Simulation summary

ScSeF [P63mc] by DFT (r2SCAN) → calculated band-gap energy 2.11 eV